First-principles data

* Ti₂Hf₃C₅ (Immm, no. 71): HSE03 D(E) averaged from about 0.4 eV below to about 0.4 eV above EF 0.112 states/eV per atom